First-principles data

Crystal  Symmetry  Case  Theory  Remark  Result
InGa5N4  R3m  -  r2SCAN  -  calculated density 6.37 g cm⁻³; signed distance to the hull of all other phases (positive above) 128 meV/atom; cohesive energy 3.97 eV/atom; density of states at the Fermi energy 0.18 per eV per atom
NbMoMn3P5  Pnma  -  r2SCAN+rVV10  -  largest local moment 2.84 Bohr magnetons; J_s 0.00 T; absolute value of the spin polarization at E_F 0.00 %; FM stabilisation energy against the most favourable competing order -44 meV per magnetic atom
Zn2O(CN2)  P4/nmm  -  r2SCAN+rVV10  -  heat of formation -0.41 eV/atom
Mg2ZrCr  P2_1/m  -  r2SCAN  -  mean atomic volume 20.8 Å^3/atom
RbBaNbO4  P212121  -  evGW0  -  calculated E_g 6.94 eV
MgTaN2  P63/mmc  -  r2SCAN  -  heat of formation -1.30 eV/atom
CeCoInCl6  Pc  -  r2SCAN+U  -  heat of formation -1.68 eV/atom
Ge3SiO8  C2/m  -  G0W0 with the Bethe-Salpeter equation (from r2SCAN)  -  calculated optical bandgap at the G0W0/BSE level 5.04 eV; G0W0-BSE energy of the first direct exciton 5.04 eV; calculated exciton binding energy E_b accounted for in the optical band gap 0.27 eV
YCu5S4  P-31m  -  r2SCAN+rVV10  -  calculated density 5.35 g cm⁻³; signed distance to the hull of all other phases (positive above) 30 meV/atom; cohesive energy 4.49 eV/atom
Bi2Mg8Te5  I-4m2  (101) surface  r2SCAN+rVV10  -  surface formation energy 0.49 J/m²
Ba2HfIrO6  P-3m1  -  r2SCAN  -  net magnetization 0.10 μB per atom
ScCr2Co  F-43m  -  r2SCAN  -  calculated density 5.80 g cm⁻³; signed distance to the hull of all other phases (positive above) 234 meV/atom; cohesive energy 3.85 eV/atom; density of states at the Fermi energy 0.78 per eV per atom
Ti3S  Cmcm  -  r2SCAN  -  mean atomic volume 15.0 Å^3/atom
MnNi3Si8  Pm-3m  -  r2SCAN  the magnetic order is undecided  largest local moment 1.22 Bohr magnetons; J_s 0.08 T; absolute value of the spin polarization at E_F 37 %; FM stabilisation energy against the most favourable competing order 0.0 meV per magnetic atom
Mg2HfV  P4/nmm  -  r2SCAN  -  calculated density 5.75 g cm⁻³; signed distance to the hull of all other phases (positive above) 59 meV/atom; cohesive energy 3.56 eV/atom; density of states at the Fermi energy 0.69 per eV per atom
CrRh3O6  P2_1/c  -  r2SCAN+U  -  calculated density 7.47 g cm⁻³; signed distance to the hull of all other phases (positive above) 3 meV/atom
Fe3N3H2  P-1  -  r2SCAN  -  net magnetization 0.00 μB per atom
Ca2La3Ge5  C2221  -  PBEsol  -  net magnetization 0.00 μB per atom
CsCuPoTe2Se  P212121  -  r2SCAN+rVV10  -  shear modulus 10.2 GPa; E-modulus 26.1 GPa
W2FePd  P4/mmm  -  r2SCAN  -  largest local moment 2.09 Bohr magnetons; J_s 0.00 T; absolute value of the spin polarization at E_F 0.00 %; FM stabilisation energy against the most favourable competing order -243 meV per magnetic atom
La2V2Ge3  C2/m  -  r2SCAN  -  net magnetization 0.00 μB per atom
Bi2CuCoO6  Cm  -  r2SCAN+U+rVV10  -  calculated density 8.80 g cm⁻³; signed distance to the hull of all other phases (positive above) 92 meV/atom
WBi  P4/nmm  -  r2SCAN+rVV10  -  mean atomic volume 23.9 Å^3/atom
KSrMg2CoFe7O16  P1  -  HSE06  -  calculated E_g 2.62 eV
orthorhombic Gd2TiO5  -  -  r2SCAN  -  bulk modulus 142 GPa
Zr3C  Fddd  -  r2SCAN  -  net magnetization 0.00 μB per atom
HgBH3Te  P3_1  -  HSE06 with spin-orbit coupling  -  HSE06 direct–fundamental gap difference including SOC 0.26 eV; decrease in the HSE06 bandgap on including SOC 0.09 eV
BaMo2(P2O7)2  C2/c  -  r2SCAN+U  the magnetic order is undecided  net magnetization 0.14 μB per atom
Zn2Ru2O5  Pm  -  the learned potential PET-MAD, at its own relaxed structure and not DFT's  -  equilibrium volume predicted by a machine-learned interatomic potential 11.24 Å^3/atom; formation energy from a machine learning potential at its own optimized geometries -1.246 eV/atom; MLIP energy above competing phases (MLIP-relaxed structures) 82 meV/atom
Ni3InIO8  R-3m  start: HSE06  DFT (HSE06)  -  HSE06 starting-point band gap for G0W0 2.46 eV
Mn2Co4SiP  P4/mmm  (001) surface  r2SCAN  -  surface formation energy 2.23 J/m²
CoRuO2(BO3)  P2_12_12_1  -  r2SCAN+U  -  net magnetization 0.00 μB per atom